{"formula": "SiI₂* → SiI* + I* on Mo(111)", "xc": "harmonic transition-state theory on rev-vdW-DF2", "remark": "this method missed its lab check on barriers; the path may rise further; only an estimate, as no saddle converged; a reactant or product has no intact minimum; further bonds break past the saddle", "log10 k_fwd (s⁻¹) at 200 °C": 12.2, "log10 k_fwd (s⁻¹) at 300 °C": 12.2, "log10 k_fwd (s⁻¹) at 400 °C": 12.2, "log10 of the reaction probability per incident gas molecule at 300 °C": 0.0}
{"formula": "reaction Ni(dmap)2* + O* → Ni(CH3N(CH3)CH2C(CH3)O)(dmap)* + OH* on Ni(111)", "case": "dmap: 1-dimethylamino-2-propoxide", "xc": "harmonic transition-state theory on r2SCAN+rVV10//rev-vdW-DF2", "remark": "the same calculation in rev-vdW-DF2 missed its lab check on barriers", "lg(kf/s⁻¹) at 200 °C, site-normalised, unit coverages": 1.3, "lg(kf/s⁻¹) at 300 °C, site-normalised, unit coverages": 3.5, "lg(kf/s⁻¹) at 400 °C, site-normalised, unit coverages": 5.1, "log10 of the reverse rate constant in s⁻¹ at 300 °C, per site at unit coverages": 2.7}
{"formula": "CH₃O* → CH₃* + O* on Cu(111)", "xc": "harmonic transition-state theory on rev-vdW-DF2", "remark": "this method missed its lab check on barriers", "log10 k_fwd (s⁻¹) at 200 °C": -5.5, "log10 k_fwd (s⁻¹) at 300 °C": -2.2, "log10 k_fwd (s⁻¹) at 400 °C": 0.0, "log10 of the reverse rate constant in s⁻¹ at 300 °C, per site at unit coverages": 2.5}
{"formula": "splitting of surface-bound BH₂N(C(CH₃)(NCH₃))(CH₃) into surface-bound BHN(C(CH₃)(NCH₃))(CH₃) and one hydrogen adatom on the (0001) face of ruthenium", "xc": "harmonic transition-state theory on RPBE//rev-vdW-DF2", "log10 k_fwd (s⁻¹) at 200 °C": 12.3, "log10 k_fwd (s⁻¹) at 300 °C": 12.5, "log10 k_fwd (s⁻¹) at 400 °C": 12.7, "log10 of the reverse rate constant in s⁻¹ at 300 °C, per site at unit coverages": 10.8, "log10 of the reaction probability per incident gas molecule at 300 °C": 0.0}
{"formula": "elementary step SiClF₃* → SiF₃* + Cl* on the Si-terminated (011) surface of MnP-type RhSi (axes b < a < c)", "xc": "harmonic transition-state theory on RPBE//rev-vdW-DF2", "remark": "the reactant is unbound in this method, so this means little", "log10 k_fwd (s⁻¹) at 200 °C": 1.6, "log10 k_fwd (s⁻¹) at 300 °C": 3.5, "log10 k_fwd (s⁻¹) at 400 °C": 4.7}
{"formula": "CHCHC* → CHC* + CH* on Ir(211)", "xc": "harmonic transition-state theory on rev-vdW-DF2", "remark": "this method missed its lab check on barriers", "log10 k_fwd (s⁻¹) at 200 °C": -1.1, "log10 k_fwd (s⁻¹) at 300 °C": 1.4, "log10 k_fwd (s⁻¹) at 400 °C": 3.2, "log10 of the reverse rate constant in s⁻¹ at 300 °C, per site at unit coverages": -0.8}
{"formula": "CCCCC(ads) → CCC(ads) + C2(ads) on PtSi(011) with Si termination, axes b < a < c", "xc": "harmonic transition-state theory on rev-vdW-DF2", "remark": "this method missed its lab check on barriers; a much lower path may exist", "log10 k_fwd (s⁻¹) at 200 °C": -14.5, "log10 k_fwd (s⁻¹) at 300 °C": -9.8, "log10 k_fwd (s⁻¹) at 400 °C": -6.4}
{"formula": "Rh(111): cyclo[CH₂CHCHCHCH₂CHCHCH]* → cyclo[CCHCH₂CHCHCHCH₂CH]* + H*", "xc": "harmonic transition-state theory on optB88-vdW//rev-vdW-DF2", "remark": "the same calculation in rev-vdW-DF2 missed its lab check on barriers", "log10 k_fwd (s⁻¹) at 200 °C": 7.8, "log10 k_fwd (s⁻¹) at 300 °C": 8.7, "log10 k_fwd (s⁻¹) at 400 °C": 9.4, "log10 of the reverse rate constant in s⁻¹ at 300 °C, per site at unit coverages": 8.7}
{"formula": "Al(CH₃CH(CH₂)CH₃)I2* → AlI₂* + CH₃CH(CH₂)CH₃* on the Al-terminated γ-TiAl(110) surface", "xc": "harmonic transition-state theory on RPBE//rev-vdW-DF2", "remark": "only an estimate, as no saddle converged", "log10 k_fwd (s⁻¹) at 200 °C": 8.7, "log10 k_fwd (s⁻¹) at 300 °C": 9.3, "log10 k_fwd (s⁻¹) at 400 °C": 9.7, "log10 of the reverse rate constant in s⁻¹ at 300 °C, per site at unit coverages": 8.7, "log10 of the reaction probability per incident gas molecule at 300 °C": -2.1}
{"formula": "surface decomposition of Al(CH₃)₂BrCl* to Al(CH₃)₂Cl* + Br* on the Al termination of Al₃Ti(110)", "xc": "harmonic transition-state theory on optB88-vdW//rev-vdW-DF2", "remark": "the same calculation in rev-vdW-DF2 missed its lab check on barriers", "log10 k_fwd (s⁻¹) at 200 °C": 7.2, "log10 k_fwd (s⁻¹) at 300 °C": 8.2, "log10 k_fwd (s⁻¹) at 400 °C": 8.8}
{"formula": "surface step MoI₄* + H* ⟶ MoI₃* + HI* on tetragonal MoSi₂(112) terminated by Si", "xc": "harmonic transition-state theory on optB88-vdW//rev-vdW-DF2", "remark": "the same calculation in rev-vdW-DF2 missed its lab check on barriers; close to its periodic image, so may depend on the cell's size; further bonds break past the saddle", "lg(kf/s⁻¹) at 200 °C, site-normalised, unit coverages": -4.5, "lg(kf/s⁻¹) at 300 °C, site-normalised, unit coverages": -1.4, "lg(kf/s⁻¹) at 400 °C, site-normalised, unit coverages": 0.7, "log10 of the reverse rate constant in s⁻¹ at 300 °C, per site at unit coverages": -2.2}
{"formula": "reaction HCl* → Cl* + H* on Al/Ni-terminated NiAl(110) precovered with 8.5 O per nm²", "case": "0.94 nm² of surface per periodic cell", "xc": "harmonic transition-state theory on RPBE//rev-vdW-DF2", "remark": "the barrier may be too high, as the path starts above the reactants' lowest state; the surface itself rearranges; the layer rearranges into a higher form than its reference, and a lower one may exist; the reactant is unbound in this method, so this means little", "log10 k_fwd (s⁻¹) at 200 °C": 4.0, "log10 k_fwd (s⁻¹) at 300 °C": 5.3, "log10 k_fwd (s⁻¹) at 400 °C": 6.2}
{"formula": "CH₃N(CH₃)CH₂CHN(CH₂)CH₃(a) → CH₃N(CH₃)CH₂CHN(CH)CH₃(a) + H(a) on CoAl(110)-Al/Co", "xc": "harmonic transition-state theory on rev-vdW-DF2", "remark": "this method missed its lab check on barriers", "log10 k_fwd (s⁻¹) at 200 °C": 9.2, "log10 k_fwd (s⁻¹) at 300 °C": 9.9, "log10 k_fwd (s⁻¹) at 400 °C": 10.5, "log10 of the reverse rate constant in s⁻¹ at 300 °C, per site at unit coverages": 4.4}
{"formula": "reaction Me-amd* → CH3CNCH3* + CH3N* on Al-terminated θ-CuAl2(001)", "case": "Me-amd: N,N'-dimethylacetamidinate", "xc": "harmonic transition-state theory on RPBE//rev-vdW-DF2", "log10 k_fwd (s⁻¹) at 200 °C": 5.7, "log10 k_fwd (s⁻¹) at 300 °C": 6.9, "log10 k_fwd (s⁻¹) at 400 °C": 7.8, "log10 of the reverse rate constant in s⁻¹ at 300 °C, per site at unit coverages": 2.3}
{"formula": "CH₃CH(CH)NC(CH₃)NCH(CH₂)CH₃* → CH₃CH(CH)NC(CH₃)NCH(CH)CH₃* + H* on Co(0001)", "xc": "harmonic transition-state theory on optB88-vdW//rev-vdW-DF2", "remark": "the same calculation in rev-vdW-DF2 missed its lab check on barriers", "log10 k_fwd (s⁻¹) at 200 °C": 8.9, "log10 k_fwd (s⁻¹) at 300 °C": 9.7, "log10 k_fwd (s⁻¹) at 400 °C": 10.3, "log10 of the reverse rate constant in s⁻¹ at 300 °C, per site at unit coverages": 6.9}
{"formula": "SiClI₂* dissociation to SiClI* + I* over the Ru/Si-terminated CsCl-type RuSi(110) slab", "xc": "harmonic transition-state theory on r2SCAN+rVV10//rev-vdW-DF2", "remark": "the same calculation in rev-vdW-DF2 missed its lab check on barriers", "log10 k_fwd (s⁻¹) at 200 °C": 7.4, "log10 k_fwd (s⁻¹) at 300 °C": 8.3, "log10 k_fwd (s⁻¹) at 400 °C": 8.9, "log10 of the reverse rate constant in s⁻¹ at 300 °C, per site at unit coverages": 8.7}
{"formula": "surface decomposition of SiF₂* to SiF* + F* on the Si termination of TaSi₂(10-12)", "xc": "harmonic transition-state theory on rev-vdW-DF2", "remark": "this method missed its lab check on barriers; the surface itself rearranges", "log10 k_fwd (s⁻¹) at 200 °C": 7.3, "log10 k_fwd (s⁻¹) at 300 °C": 8.1, "log10 k_fwd (s⁻¹) at 400 °C": 8.7, "log10 of the reverse rate constant in s⁻¹ at 300 °C, per site at unit coverages": 7.4, "log10 of the reaction probability per incident gas molecule at 300 °C": 0.0}
{"formula": "reaction Ta(NH2)* → Ta* + NH2* on N-terminated ε-TaN(10-11)", "xc": "harmonic transition-state theory on RPBE//rev-vdW-DF2", "log10 k_fwd (s⁻¹) at 200 °C": 2.3, "log10 k_fwd (s⁻¹) at 300 °C": 4.2, "log10 k_fwd (s⁻¹) at 400 °C": 5.5, "log10 of the reverse rate constant in s⁻¹ at 300 °C, per site at unit coverages": 6.4}
{"formula": "dissociation of adsorbed NH₂N into adsorbed NH₂ and N on Mo/N-terminated β-Mo₂N(001)", "xc": "harmonic transition-state theory on RPBE//rev-vdW-DF2", "log10 k_fwd (s⁻¹) at 200 °C": 11.6, "log10 k_fwd (s⁻¹) at 300 °C": 11.9, "log10 k_fwd (s⁻¹) at 400 °C": 12.1, "log10 of the reverse rate constant in s⁻¹ at 300 °C, per site at unit coverages": -4.3}